DFT results

Task: estimate the HSE06 hybrid DFT result for orthorhombic TaScO₄ (space group Cmmm) (biaxial ε_∥ = -3%, (100) plane).
Answer: calculated minimum direct band gap 4.072 eV